Simulation summary

| formula | case | functional | remark | Bader charge of O (ground state) [e] | Bader charge of O (with the core hole, counting its charge) [e] |
|---|---|---|---|---|---|
| hydroxyl-covered monoclinic HfO2(-111) with OH densities of 2.3 nm⁻² (terminal) and 2.3 nm⁻² (bridging) | surface O atom (bonded to 3 Hf, and to Al of the adsorbate; 1.1 Å below the adsorbate-free surface's top heavy atom) beside intact adsorbed AlCl3, surface coverage 0.76 nm⁻² | r2SCAN on r2SCAN+rVV10 geometries | - | -1.46 | -0.88 |
| GaAs(110) slab with each top Ga terminated by a single OH and each top As by a single H | surface O atom (bonded to Ga, and to Hf of the adsorbate; level with the adsorbate-free surface's top heavy atom) beside the adsorbed product of the step O-H* + HfCl4 → O-HfCl3* + HCl, surface coverage 0.74 nm⁻² | r2SCAN on r2SCAN+rVV10 geometries | the surface is metastable, as it has a lower form; the product may have lower forms | -1.22 | -0.74 |